DFT-PBEsol predicts that RhPd5 (P4/mmm) (-3% biaxial strain in the (100) plane) has an average volume per atom of 14.1 Å³ per atom.
DFT-r2SCAN predicts that BaPd2P2 (P4/mmm) (at the lattice parameters of CaPd2P2) has an average nearest-neighbor distance of 2.532 angstrom and an avg. NN distance at the Ba site (16 neighbors) of 3.181 angstrom.
DFT-r2SCAN gives Pb3ZnSe2Te2 (Amm2) a formation energy per atom of -0.53 eV/atom.
DFT-r2SCAN predicts that PdPb2 (I4/mcm) has a formation energy per atom of -0.23 eV/atom.
DFT-r2SCAN gives AlGaSe5 (I-4) a lowest zone-center optical phonon frequency (negative if imaginary) of 90.78 cm^-1, a direction-averaged optical dielectric constant of 8.645, an isotropically averaged refractive index n(λ → ∞) of 2.940 and a Δn (ne − no) of -0.647.
DFT-r2SCAN gives trimagnesium dinitride (P6_3/mmc) (biaxial ε∥ = +2%, (0001) plane) an E(ε) − E(0) of 8.596 meV atom⁻¹ and a ⟨σ∥⟩ (tension positive) of 5.452 GPa.
DFT-PBEsol gives Mg2In2O5 (R3m) a static relative permittivity of 14.3.
PET-MAD-S 1.6 (machine-learned potential) predicts that LiMgZrAu (F-43m) has an average volume per atom of 18.1 Å³ per atom.
revPBE0 predicts that MgCd3Se2Te2 (Cmm2) has a theoretical energy gap of 2.45 eV.
DFT-PBEsol gives AgCuTlInS4 (I-4) an average volume per atom of 22.7 Å³ per atom.
mBEEF predicts that strontium silicofluoride (R-3) has an average volume per atom of 17.3 Å³ per atom.
DFT-r2SCAN gives MgCd2S3 (I-4m2) (+1% uniaxial strain along [001]) an E(ε) − E(0) of 0.178 meV atom⁻¹ and a uniaxial tensile stress (negative in compression) of 0.279 GPa.
RPA@r2SCAN predicts that Rh2CuPb (Fm-3m) has a formation energy per atom of -0.10 eV/atom.
DFT-r2SCAN predicts that MgPdGa (I4mm) has an average volume per atom of 15.9 Å³ per atom.
DFT-r2SCAN predicts that Ba2HfPtO6 (Fm-3m) has a static relative permittivity of 18.8.
DFT-r2SCAN predicts that WCu4 (I4/mmm) has a formation energy per atom of 0.17 eV/atom.
DFT-r2SCAN predicts that SnGeSi (P3m1) has a lowest zone-center optical phonon frequency (negative if imaginary) of 35.67 cm^-1.
HISS gives Zr2AuAl2 (P4/mbm) an electronic DOS in a window of about ±0.2 eV centered on the Fermi energy of 0.210 states/eV per atom.
OFR2 predicts that Na3NbS2Se2 (Fmm2) has an average volume per atom of 23.4 Å³ per atom.
LDA+SOC predicts that RuPt (P-6m2) has an average volume per atom of 14.0 Å³ per atom.
PET-OMat-S (machine-learned potential) gives rock-salt scandium monophosphide a highest Γ-point phonon frequency of the simulation cell of 309.8 cm^-1.
DFT-r2SCAN gives CdYAsSe (R3m) an average volume per atom of 31.5 Å³ per atom.
rVV10 predicts that SrOCl (C2/m) (at the lattice parameters of CaOCl) (remark: without LO-TO splitting) has a highest phonon wavenumber at q = 0 (without LO–TO splitting) of 838 cm^-1.
DFT-r2SCAN gives ditantalum pentoxide (Pmmn) (biaxial ε∥ = +0.8%, (100) plane) a lattice thermal conductivity at 300 K, averaged over x, y and z of 13.21 W/m·K and an average κL at 300 K (isotopically pure) of 13.22 W/m·K. As measured, Ta2O5 (phase not stated) has a thermal conductivity of 0.2 W/(m K) (thin film coating, photothermal displacement).
BEEF-vdW predicts that Si4C3Ge (P-43m) has an electronic DOS in a window of about ±0.2 eV centered on the Fermi energy of 0.140 states/eV per atom.
DFT-r2SCAN gives CaMgAl2 (Fm-3m) (at the lattice parameters of CaMgIn2) an average nearest-neighbor distance of 3.201 angstrom and an avg. NN distance at the Al site (8 neighbors) of 3.201 angstrom.
PET-OMat-S (machine-learned potential) gives RhPt2Sn (P4/mmm) (-2.4% uniaxial strain along [110]) a lowest zone-center optical phonon frequency (negative if imaginary) of 85.19 cm^-1.
PET-OMat-S (machine-learned potential) predicts that Mo4Al3Pt (Cmm2) (remark: without LO-TO splitting) has a highest phonon wavenumber at q = 0 (without LO–TO splitting) of 381 cm^-1.
TASK gives Na2PbSe2 (P-3m1) a me* of 0.36 m_0.
EV93 predicts that BaAsBS4 (C2/m) (remark: doubtful) has a hole effective mass (harmonic mean over directions) of 1.729 m_0.
rev-vdW-DF2 predicts that InAlS3 (R3m) (biaxial ε∥ = +2.25%, (0001) plane) has an average volume per atom of 22.6 Å³ per atom.
PET-MAD-S 1.6 (machine-learned potential) predicts that GaAl3P2Sb2 (R3m) (+3.6% shear strain between [11-20] and [1-100]) has a lowest zone-center optical phonon frequency (negative if imaginary) of 44.43 cm^-1.